Calculated properties

When Au₂S₃Si (space group Cmc2₁, No. 36) is calculated with PBEsol+U, the reciprocal of the direction-averaged inverse hole effective mass is 0.684 mₑ. We ran EV93 on Ca₂InN₄P (space group Pmn2₁, No. 31) and found that its reciprocal of the direction-averaged inverse hole effective mass is 2.328 mₑ. When Al₂S₂Te (space group I4₁md, No. 109) is calculated with WC, the reciprocal of the direction-averaged inverse hole effective mass is 1.702 mₑ. When GaInS₂ (space group C2/c, No. 15) is calculated with r2SCAN, the reciprocal of the direction-averaged inverse hole effective mass is 0.625 mₑ. We ran r2SCAN+D3(BJ)-ATM on ScNbO4 (space group Pnc2) (remark: doubtful) and found that its reciprocal of the direction-averaged inverse hole effective mass is 3.208 mₑ. We ran rev-vdW-DF2 on Lu2ScF9 (space group R-3) and found that its reciprocal of the direction-averaged inverse hole effective mass is 2.868 mₑ and its mixing energy relative to LuF₃ and ScF₃ in the P-3m1 structure is 4.805 meV atom⁻¹. We ran r2SCAN on CuAgGa4As2S4 (space group C222) and found that its reciprocal of the direction-averaged inverse hole effective mass is 0.230 mₑ, its largest normal-mode wavenumber at the simulation cell's Brillouin-zone center is 343.2 cm-1 and its mixing energy relative to CuGa₂AsS₂ and AgGa₂AsS₂ in the I-4m2 structure is 7.751 meV atom⁻¹. We ran TASK on BrCl₅Cs₂Sn₂ (space group Cm, No. 8) and found that its reciprocal of the direction-averaged inverse hole effective mass is 0.980 mₑ. When K2NaLiTe2 (space group P-4m2) is calculated with WC (remark: doubtful), the reciprocal of the direction-averaged inverse hole effective mass is 0.655 mₑ. We ran LDA on Mg₂O₇Ta₂ (space group Fd-3m, No. 227) and found that its reciprocal of the direction-averaged inverse hole effective mass is 1.295 mₑ. When CdO₄Sn₂Zn (space group Pm, No. 6) is calculated with rSCAN, the reciprocal of the direction-averaged inverse hole effective mass is 0.755 mₑ. When Hg₂MgTe₃ (space group Cmc2₁, No. 36) is calculated with PBEsol, the reciprocal of the direction-averaged inverse hole effective mass is 0.108 mₑ, the G_Hill is 12.47 GPa, the Young's modulus E in the Hill approximation is 33.82 GPa, the ν_VRH is 0.356 and the isotropic aggregate VP is 2.920 km s⁻¹. When Al₂BiNaO₆ (space group R3, No. 146) is calculated with r2SCAN (remark: doubtful), the reciprocal of the direction-averaged inverse hole effective mass is 2.932 mₑ. When Sc4O4I3Br (space group Cm) is calculated with HSE06+D3(BJ), the reciprocal of the direction-averaged inverse hole effective mass is 0.624 mₑ, the G_Hill is 23.60 GPa, the Young's modulus E in the Hill approximation is 59.79 GPa, the largest normal-mode wavenumber at the simulation cell's Brillouin-zone center is 599.9 cm-1 and the ν_VRH is 0.267. When CsF₆Os (space group R-3m, No. 166) is calculated with PBEsol (remark: doubtful), the reciprocal of the direction-averaged inverse hole effective mass is 9.192 mₑ. When As₂BaGa₂O₇ (space group R32, No. 155) is calculated with r2SCAN (remark: doubtful), the reciprocal of the direction-averaged inverse hole effective mass is 1.852 mₑ.